compound; space group; theory; calculated band gap [eV]
GaPtHfLi; F-43m; B1WC; 2.09